Formula	System	Theory	Remark	Result
clean Si0.5Ge0.5(100) p(2×2) with asymmetric dimers	etch step (*Ge)2(*SiF)GeF → the surface without it + GeF2(g) (GeF2 leaving, with its neighbour's F; once the site has reacted with 1 F2), periodic slab with a lateral area of 1.22 nm²	rev-vdW-DF2//r²SCAN+rVV10	not checked against measurements; for the first to leave a perfect terrace; it's only for a move to another site; one random arrangement of the alloy; other bonds change too	reaction energy (to the adsorbed products, before desorption) 2.98 eV
hydroxylated monoclinic HfO2 (-111) with terminal and bridging OH densities of 2.3 and 2.3 nm⁻² respectively	reaction O-H* + SiMeCl3 → O-SiMeCl2* + HCl (first ligand exchange), periodic cell with a 1.31 nm² cross section	HSE06-D3(BJ)//r²SCAN+rVV10	not checked against measurements	reaction energy (from the separated reactants to the separated products) -1.08 eV; reaction energy (from the separated reactants to the separated products, at the best site found) -1.22 eV; reaction energy (from the separated reactants to the adsorbed products, before desorption) -1.70 eV; desorption energy of the gaseous product 0.62 eV
the reaction SiCl4* → SiCl3* + Cl* on Si-terminated ZrSi2(021) (axes c < a < b)	-	RPBE//rev-vdW-DF2	not checked against measurements	reaction energy (each species adsorbed separately) -1.07 eV
surface reaction CCHCHC(C)C(ads) → CCHCHCC(ads) + C(ads) on oxygen-covered Ir(211) (3.7 O atoms/nm²)	simulation cell of 1.09 nm² in the surface plane	RPBE//rev-vdW-DF2	not checked against measurements	reaction energy (each species adsorbed separately) -0.29 eV
HF_ads → F_ads + H_ads on the (100) surface of rhodium	-	r²SCAN+rVV10//rev-vdW-DF2	not checked against measurements	reaction energy (each species adsorbed separately) -0.67 eV
the reaction NH2* → NH* + H* on Al/Cu-terminated η2-CuAl(001) (axes b < c < a)	-	r²SCAN+rVV10//rev-vdW-DF2	not checked against measurements	reaction energy (each species adsorbed separately) 0.89 eV
a-SiOCN containing 11 at.% H (Si40O40N18C10H14 cell)	reaction Si-C + CH3OH → Si-OCH3 + H-C of one molecule with one Si-C bond, d(Si–C) = 1.98 Å, bond selected for a low-lying TS and product, attacked Si bonded to 2 O + 1 N + 1 C, leaving C bonded to 2 H + 2 Si, angles 97°, 109°, 140° to the bond	r²SCAN+rVV10	this method missed its lab check on reaction energies; the glass is a bond-switching model	reaction energy (from the free gas and the empty glass, negative if favourable) -3.23 eV
reaction Ru(cymene)(chd)* → Ru(chd)* + cymene* on Ru(10-11)	chd: 1,3-cyclohexadiene, cymene: p-cymene	rev-vdW-DF2	this method puts whole depositions too far uphill; an adsorbate's ring lies on the surface, and has nearly left its metal	reaction energy (each species adsorbed separately) -3.44 eV
reaction cyclo[C(CHC)CCHCHCH]* → cyclo[C(CH)CCHCHCH]* + C* on Al-terminated Ni2Al3(10-11)	-	r²SCAN+rVV10//rev-vdW-DF2	not checked against measurements	reaction energy (each species adsorbed separately) -0.24 eV
otherwise clean Si(001)-2×1, strained by +3.0% in its plane	reaction SiH2Cl* → SiHCl* + H* (decomposition of an adsorbed fragment; the group's H moves to a surface Si atom that is three or more bonds from its site, and its Si atom bonds to a surface Si atom that is two bonds from its site) at the two atoms of one dimer (Si-SiH2Cl and Si-Cl), 2.51 nm² cell	r²SCAN+rVV10	not checked against measurements; a bare dimer is flat rather than buckled in some state; on this stretched face a flat dimer may be lower; the reference surface relaxed to a lower form	reaction energy -0.84 eV
the reaction Al(C2H5)2(dmap)* → Al(C2H5)(dmap)* + C2H5* on Al-terminated NiAl(100)	dmap: 1-dimethylamino-2-propoxide	rev-vdW-DF2	this method puts whole depositions too far uphill	reaction energy (each species adsorbed separately) -0.73 eV
CH3CH2OH(ads) → CH2CH2OH(ads) + H(ads) on Mo(110) at a PhEt precoverage of 1.7 nm⁻²	1.75 nm² cell, PhEt: ethylbenzene	RPBE//rev-vdW-DF2	not checked against measurements; the search may have missed a lower arrangement of the layer	reaction energy (each species adsorbed separately) -0.06 eV
BSG (Si30B8O72, B:Si = 4:15)	reaction B-O + H2 → B-H + H-O of one molecule with one B-O bond, typical-bond average, N = 3	r²SCAN+rVV10	this method missed its lab check on reaction energies; the glass is a bond-switching model; at some sites the attacked bond doesn't fully break	reaction energy (from the free gas and the empty glass, negative if favourable) 0.95 eV
elementary reaction cyclo[CH(SiCl2)CHCHCHCH]_ads → cyclo[CH(SiCl)CHCHCHCH]_ads + Cl_ads over Mo/Si-terminated tetragonal-phase MoSi2(110)	-	r²SCAN+rVV10//rev-vdW-DF2	not checked against measurements	reaction energy (each species adsorbed separately) -0.03 eV
amorphous Si3N4 with 4.3 F and 4.3 NH per nm²	etch step (*N)2SiF2 + H(g) → (*N)SiF2• + *NH (H• breaking the Si-N back bond, from the N side; once the site has reacted with 1 HF), at a site with one Si that starts bonded to F at 1.58, F at 1.58, N at 1.72 and N at 1.74 Å, whose 1.74 Å bond breaks, 1.16 nm² cell	rev-vdW-DF2//r²SCAN+rVV10	not checked against measurements; its edge-sharing tetrahedra may be unusually reactive; one patch of a glass that a learned potential made; one site of one small amorphous model; the surface is metastable, as it has a lower form	reaction energy (from the separated reactants to the product) -0.51 eV
a-CaMgSi2O6	reaction Ca-O + HF → Ca-F + H-O of one molecule with one Ca-O bond, one Ca–O bond (2.31 Å, chosen for a low saddle-point energy), Ca under attack 6-fold coordinated by O, leaving O shared by 1 Si and 2 Ca at 108° and 132° to the bond	r²SCAN+rVV10	this method missed its lab check on reaction energies; a learned potential made the glass; other bonds change too; the search is unsure in glasses with a metal; the molecule falls apart with no barrier; the attacked bond doesn't fully break	reaction energy (from the free gas and the empty glass, negative if favourable) -1.70 eV
the reaction Ru(Me-amd)2(CO)2* → Ru(CH3NC(CH3)NCH2)(Me-amd)(CO)2* + H* on Al/Ru-terminated RuAl(110)	Me-amd: N,N'-dimethylacetamidinate	RPBE//rev-vdW-DF2	this method puts whole depositions too far uphill	reaction energy (each species adsorbed separately) -0.89 eV
hydroxylated α-Al2O3(0001), with 15.3 bridging OH per nm²	reaction O-H* + Sn(tBu)(NMe2)3 → O-Sn(tBu)(NMe2)2* + HNMe2 (first ligand exchange), 1.37 nm² cell	RPBE//r²SCAN+rVV10	not checked against measurements; other bonds change too	reaction energy (from the separated reactants to the separated products) 0.54 eV
a-LaAlO3	reaction Al-O + HF → Al-F + H-O of one molecule with one Al-O bond, attack on Al with 4 O ligands, at one bond of length 1.76 Å selected for a low TS, leaving O attached to 1 Al and 3 La at 84°, 123° and 131° relative to the bond	r²SCAN+rVV10	this method missed its lab check on reaction energies; a learned potential made the glass; other bonds change too; the search is unsure in glasses with a metal; the molecule falls apart with no barrier; the attacked bond doesn't fully break	reaction energy (from the free gas and the empty glass, negative if favourable) -2.02 eV
elementary step Al(N(CH3)2)2* + ZrCl4* → Al(N(CH3)2)2Cl* + ZrCl3* over the Al-terminated D023 ZrAl3(110) slab	-	optB88-vdW//rev-vdW-DF2	this method puts whole depositions too far uphill	reaction energy (each species adsorbed separately) 0.34 eV
SiH2Cl2* → SiHCl2* + H* on Mo-precovered, Si-terminated Mo3Si(110) (17.7 Mo/nm²)	simulation cell of 1.35 nm² in the surface plane	rev-vdW-DF2	not checked against measurements; an adsorbed state may be short-lived; it may split as it lands	reaction energy (each species adsorbed separately) -2.45 eV
the reaction cyclo[C(CH2CH3)(Si)CHCHCHCH]* → (EtCp)* + Si* on Co/Si-terminated CoSi2(110)	-	rev-vdW-DF2	not checked against measurements	reaction energy (each species adsorbed separately) 0.00 eV
the reaction SiFI* → SiI* + F* on Si-terminated HfSi(210) (axes b < c < a)	-	rev-vdW-DF2	not checked against measurements	reaction energy (each species adsorbed separately) -0.30 eV
low quartz SiO2(10-10) with 7.6 vicinal silanols per square nanometre	etch step (*O)3Si(OH) + HF(g) + NH3(g) → (*O)3SiF + H2O(g) + NH3(g) (HF replacing OH, with NH3 as the proton's relay), periodic slab with a lateral area of 1.31 nm²	HSE06-D3(BJ)//r²SCAN+rVV10	not checked against measurements	reaction energy (from the separated reactants to the separated products) 0.06 eV; reaction energy (from the separated reactants to the adsorbed products, before desorption) -1.15 eV; desorption energy of both gaseous products 1.21 eV
otherwise adsorbate-free Ge(001)-2×1 at +1.5% in-plane strain	reaction GeH3* → GeH2* + H* (decomposition of an adsorbed fragment; the group's H moves to a surface Ge atom that is two bonds from its site, and its Ge atom bonds to a surface Ge atom that is two bonds from its site) at the two atoms of one dimer (Ge-GeH3 and Ge-H), 2.64 nm² slab cell	HSE06-D3(BJ)//r²SCAN+rVV10	not checked against measurements	reaction energy (to the product, at the best site found) -0.30 eV
Si3H8(ads) → SiH3SiHSiH3(ads) + H(ads) over Cp-precovered (1.9 per nm²) Ni/Si-terminated NiSi(111)	simulation cell of 1.54 nm² in the surface plane	rev-vdW-DF2	not checked against measurements	reaction energy (each species adsorbed separately) -1.39 eV
a-InGaZnO4	reaction Ga-O + HBr → Ga-Br + H-O of one molecule with one Ga-O bond, single typical site, bond length 1.84 Å, target Ga coordination: 4 O, leaving O coordination: 2 Ga and 1 Zn, angles to the bond at O: 115°, 122°	rev-vdW-DF2 on r²SCAN+rVV10 geometries	the same calculation in r2SCAN+rVV10 missed its lab check on reaction energies; a learned potential made the glass; other bonds change too; the search is unsure in glasses with a metal; the molecule splits at another bond first; the attacked bond doesn't fully break	reaction energy (from the free gas and the empty glass, negative if favourable) 1.85 eV
cyclo[CCCHCHCHCH]* → CCHCHCHCHC* on the Si-terminated (110) slab of Mo5Si3	-	optB88-vdW//rev-vdW-DF2	not checked against measurements	reaction energy (each species adsorbed separately) 0.67 eV
the reaction AlCl3* + CuCl* → AlCl4* + Cu* on Al/Cu-terminated θ-CuAl2(101)	-	r²SCAN+rVV10//rev-vdW-DF2	this method puts whole depositions too far uphill	reaction energy (each species adsorbed separately) 0.57 eV
AlN(0001), with three F for every four top Al atoms	etch step *AlF + *N + HF(g) + HF(g) → *AlF-F + *N-H + HF(g) (HF splitting its H-F bond over AlF and N, with a second HF as the proton's relay), at a site with one N that starts bonded to Al at 1.91, Al at 1.93, Al at 1.94 and Al at 1.95 Å, 1.00 nm² cell	r²SCAN+rVV10	not checked against measurements; other bonds change too; the polar slab has an unscreened field	reaction energy (from the separated reactants to the separated products) -1.56 eV
reaction HfH(cyclo[CCHCHCHCH])Cl* → HfH(cyclo[CCHCHCHCH])* + Cl* on Hf/N-terminated HfN(100)	-	optB88-vdW//rev-vdW-DF2	this method puts whole depositions too far uphill	reaction energy (each species adsorbed separately) 0.63 eV
hydroxylated monoclinic-phase ZrO2(-111) at 4.5 bridging OH per nm²	reaction O-H* + AlMe2(OiPr) → O-AlMe(OiPr)* + CH4 (first ligand exchange), periodic cell with a 1.33 nm² cross section	HSE06-D3(BJ)//r²SCAN+rVV10	not checked against measurements	reaction energy (from the separated reactants to the separated products) -4.24 eV; reaction energy (from the separated reactants to the separated products, at the best site found) -4.32 eV; reaction energy (from the separated reactants to the adsorbed products, before desorption) -4.39 eV; desorption energy of the gaseous product 0.15 eV